Computed values

GW (G₀W₀@PBEsol) predicts that YScO3 (P63/mmc) (+1.6% uniaxial strain along [1-100]) has a calculated minimum direct energy gap of 5.382 eV. PBE+D3(BJ) predicts that ordered In0.5Ga0.5S (R3m) has a calculated minimum direct energy gap of 0.956 eV. LDA gives cesium hexafluoroniobate (R-3) a calculated minimum direct energy gap of 5.625 eV. rev-vdW-DF2 gives AlBN2 (Cm) a calculated minimum direct energy gap of 2.204 eV. HSE06@PBE predicts that ordered Sn0.5Ge2.5N4 (F-43m) has a calculated minimum direct energy gap of 2.584 eV. HSE06 gives ordered Ge0.5Si2.5N4 (I-4) a calculated minimum direct energy gap of 5.266 eV. LDA predicts that Ge3SnO8 (P2/m) has a calculated minimum direct energy gap of 1.100 eV. GW (G₀W₀@PBE) predicts that Mg2ZnO3 (P-3m1) has a calculated minimum direct energy gap of 4.962 eV. PBE+D3(BJ) gives AlGaIn2O6 (Cm) (+4.5% biaxial strain in the (001) plane) a calculated minimum direct energy gap of 1.441 eV. rev-vdW-DF2 predicts that ordered Mo0.5W0.5Te2 (P-6m2) has a calculated minimum direct energy gap of 0.925 eV. HSE06@PBE predicts that LiGeNO (Pca21) (on the lattice of LiSiNO) has a calculated minimum direct energy gap of 5.416 eV. HSE06 gives cubic perovskite cesium tin bromide a calculated minimum direct energy gap of 0.916 eV.